{"compound": "U4O8BrCl3", "system": "two-dimensional crystal", "method": "optB86b-vdW+U+SOC", "remark": "doubtful", "ionization potential [eV]": 7.57}
{"compound": "orthorhombic Ge3O4", "space_group": "Pbam", "system": "(010) surface plane, slab thickness = 8.4 Å", "method": "r2SCAN+rVV10", "ionization potential [eV]": 6.01}
{"compound": "MgSn4ZnO6", "system": "two-dimensional crystal", "method": "r2SCAN+D3(BJ)", "remark": "doubtful", "ionization potential [eV]": 5.33}
{"compound": "tetragonal LaAgO", "space_group": "P4/nmm", "system": "(100) surface plane, slab thickness = 10.0 Å", "method": "r2SCAN meta-GGA", "ionization potential [eV]": 2.32}
{"compound": "orthorhombic Ca2CdSb2", "space_group": "Cmc21", "system": "(010) surface plane, slab thickness = 8.6 Å", "method": "HSE06 hybrid DFT", "ionization potential [eV]": 3.48}
{"compound": "GaSF", "system": "neutral V_Ga defect in a sheet, 48-atom host supercell", "method": "HSE12s", "remark": "doubtful", "ionization potential [eV]": 7.76}
{"compound": "cubic K2NaCrH6", "space_group": "Fm-3m", "system": "(110) surface plane, slab thickness = 8.5 Å", "method": "GGA-PBEsol", "ionization potential [eV]": 4.15}
{"compound": "tetragonal AgIn2PSe2", "space_group": "I-4m2", "system": "(100) surface plane, slab thickness = 4.2 Å", "method": "HSE06 hybrid DFT", "ionization potential [eV]": 5.07}
{"compound": "CaAl2Si2-type BaMg2As2", "space_group": "P-3m1", "system": "(11-20) surface, 8.9 Å film", "method": "r2SCAN+rVV10", "ionization potential [eV]": 4.21}
{"compound": "rhombohedral InGa3N2As2", "space_group": "R3m", "system": "(11-20) surface plane, slab thickness = 5.4 Å", "method": "DFT-LDA", "ionization potential [eV]": 5.06}
{"compound": "monoclinic Cs2Po5", "space_group": "C2/m", "system": "(001) surface plane, slab thickness = 10.6 Å", "method": "GGA-PBEsol", "ionization potential [eV]": 3.21}
{"compound": "orthorhombic ZnO", "space_group": "Pbca", "system": "(010) surface plane, slab thickness = 9.6 Å", "method": "GGA-PBEsol", "ionization potential [eV]": 6.03, "measured": "ZnO (P63mc): ionisation energy 7.4 eV"}
{"compound": "trigonal Sb2Te3", "space_group": "P-3m1", "system": "two-dimensional crystal, 2L", "method": "rVV10", "ionization potential [eV]": 4.98}
{"compound": "trigonal HgAlSCl", "space_group": "P3m1", "system": "(11-20) surface plane, slab thickness = 3.6 Å", "method": "r2SCAN+D3(BJ)-ATM", "ionization potential [eV]": 5.25}
{"compound": "monoclinic Ca2SiO4", "space_group": "C2/c", "system": "(001) surface plane, slab thickness = 8.9 Å", "method": "DFT-LDA", "ionization potential [eV]": 6.64}
{"compound": "monoclinic Bi2Sb4STe8", "space_group": "Cm", "system": "two-dimensional crystal, thickness 1 layer", "method": "r2SCAN+rVV10", "ionization potential [eV]": 5.22}
{"compound": "rhombohedral CdCN2", "space_group": "R-3m", "system": "(11-20) surface plane, slab thickness = 12.3 Å", "method": "sX-LDA", "ionization potential [eV]": 5.66}
{"compound": "CaYIr", "system": "(110)-cut slab, approximately 7 Å thick", "method": "HSE06 hybrid DFT", "remark": "doubtful", "ionization potential [eV]": 3.13}
{"compound": "orthorhombic InRhO3", "space_group": "Pnma", "system": "(100) surface plane, slab thickness = 10.8 Å", "method": "HISS", "ionization potential [eV]": 6.67}
{"compound": "orthorhombic MgHgS2", "space_group": "Pna21", "system": "(100) surface plane, slab thickness = 14.2 Å", "method": "rSCAN", "ionization potential [eV]": 6.31}
{"compound": "orthorhombic CuAsSe2", "space_group": "Pnma", "system": "two-dimensional crystal, 2L", "method": "TASK", "ionization potential [eV]": 4.48}
{"compound": "monoclinic NaNiO2", "space_group": "P21/c", "system": "(010) surface plane, slab thickness = 13.5 Å", "method": "r2SCAN meta-GGA", "ionization potential [eV]": 4.15}
{"compound": "ZrSe2I2", "system": "P_Se defect (site 1 of 2) in a sheet, on 1 of 12 sublattice sites", "method": "WC", "remark": "doubtful", "ionization potential [eV]": 5.29}
{"compound": "monoclinic MgCdTe2", "space_group": "C2/m", "system": "(010) surface plane, slab thickness = 8.4 Å", "method": "DFT-LDA", "ionization potential [eV]": 4.77}